Calculated properties

Ga₂RhSc₂ (space group C2/m)
functional: r2SCAN meta-GGA
bulk elastic modulus: 103 GPa

NbTi₃B₄ (space group Amm2)
functional: r2SCAN meta-GGA
n(Ti 3d) per atom summed over filled states: 2.8
mean energy of the filled titanium 3d states measured from the Fermi level: -1.84 eV
n(Nb 4d) per atom summed over filled states: 4.1
mean energy of the filled niobium 4d states measured from the Fermi level: -2.57 eV
n(B 2p) per atom summed over filled states: 2.6
mean energy of the filled boron 2p states measured from the Fermi level: -3.55 eV